We ran HSE03 on MoTa5 (P-3m1) and found that its calculated band gap is 0.00 eV.